First-principles data

r2SCAN run on Ta (tantalum), (111) film, thickness ~10 Å, Nb replacing the outermost Ta atoms finished: work function = 3.71 eV
HSE06@PBE run on ZrO2 (zirconium dioxide), (100) film, thickness ~10 Å, S replacing the outermost O atoms finished: calculated band gap = 2.51 eV